DFT results

[r²SCAN] Sc4Sb3Se (Cmmm, orthorhombic), (2 0 1) face: surface energy = 0.5 J/m2
[r2SCAN+rVV10] WTe5 (Cmcm, orthorhombic), (0 0 1) face: surface energy = 0.1 J/m2
[r²SCAN] Ag2ZnSiTe4 (I-42m, tetragonal), (0 0 1) face: surface energy = 0.3 J/m2
[PBEsol] Zn4Zr3TiN8 (P3m1, trigonal), (02-21) face: surface energy = 1.4 J/m2
[r²SCAN] Lu2O2(SO4) (C2/c, monoclinic), (2 0 -1) face: surface energy = 0.8 J/m2
[r2SCAN+rVV10] YTh2Sn2S3 (I4/mmm, tetragonal), (0 0 1) face: surface energy = 0.9 J/m2
[r²SCAN] BePt4S5 (P-4m2, tetragonal), (1 0 2) face (remark: may be polar): surface energy = 1.2 J/m2
[r²SCAN] Sn16O31 (Fmm2), (111) surface: surface energy = 1.5 J/m2
[r²SCAN] GaGeCN (P3m1, trigonal), (10-10) face (remark: may be polar): surface energy = 2.2 J/m2
[r²SCAN] Hg2As3P (P212121), (013) surface (remark: may be polar): surface energy = 0.4 J/m2
[r²SCAN] PdPt7S8 (P-4, tetragonal), (1 2 0) face (remark: may be polar): surface energy = 1.1 J/m2
[r²SCAN] Tb2Fe12As7 (P-6, hexagonal), (10-10) face: surface energy = 1.1 J/m2
[r²SCAN] AgGaSi2P4 (I-4), (103) surface: surface energy = 0.9 J/m2
[r²SCAN] Hf2CN (P4/mmm), (001) surface: surface energy = 1.8 J/m2
[r²SCAN] BaAg2O2 (I4_1/amd, tetragonal), (1 0 3) face: surface energy = 0.7 J/m2
[r²SCAN] Zn5Ga12O2N14 (Pnnm, orthorhombic), (0 1 0) face: surface energy = 1.1 J/m2
[r²SCAN] Mn4FeAs4 (I4/m, tetragonal), (2 1 0) face: surface energy = 0.6 J/m2
[r2SCAN+rVV10] TlNbI3Br2Cl (Cc), (201) surface: surface energy = 0.2 J/m2
[r²SCAN] NaCaPbInSe4 (Imma, orthorhombic), (0 0 1) face: surface energy = 0.3 J/m2
[r²SCAN] ordered ZnI2.5Cl0.5 (C2/c, monoclinic), (1 1 -2) face: surface energy = 0.1 J/m2
[r²SCAN] ScO (Pmmn), (101) surface: surface energy = 0.9 J/m2
[r²SCAN] Sc3Os3Ge2Si (P-62m, hexagonal), (10-10) face: surface energy = 2.2 J/m2
[r²SCAN] NbReTe (F-43m, cubic), (3 1 1) face (remark: may be polar): surface energy = 1.9 J/m2
[r²SCAN] AgZnBeAlSe4 (I-4, tetragonal), (1 1 0) face (remark: may be polar): surface energy = 0.5 J/m2
[r2SCAN+rVV10] InSnSiAs (R3m), (02-21) surface (remark: may be polar): surface energy = 1.0 J/m2
[r²SCAN] Cu2O3 (Fdd2), (001) surface (remark: may be polar): surface energy = 0.9 J/m2
[r²SCAN] BaLaY3Si3O13 (P6_3, hexagonal), (10-11) face: surface energy = 1.2 J/m2
[r²SCAN] BeAlCrSe4 (Imma, orthorhombic), (1 1 0) face: surface energy = 0.6 J/m2
[r²SCAN] ordered Hf0.5Zr2.5N4 (P2_1/m, monoclinic), (3 0 2) face (remark: may be polar): surface energy = 1.9 J/m2
[r²SCAN] HgAs2 (I4_122, tetragonal), (4 1 1) face: surface energy = 0.3 J/m2
[r²SCAN] ordered CsBr0.5Cl2.5 (P2_1/m, monoclinic), (1 0 0) face: surface energy = 0.1 J/m2
[r²SCAN] Mg3AlB6O (R3m, rhombohedral), (0001) face: surface energy = 2.0 J/m2